Computed values

* zinc-blende GaP [F-43m], H–vacancy complex (H(i)–V(P)), charge 0, atom: Ga with 3 P at 2.38 to 2.56 Å and 1 Ga at 2.81 Å, 2.0 Å from the defect: r2SCAN (remark: the vacancy's electrons may be shared out unevenly) Bader charge of Ga (ground state) 0.55 e, change in the Bader charge of Ga (from the perfect crystal) -0.25 e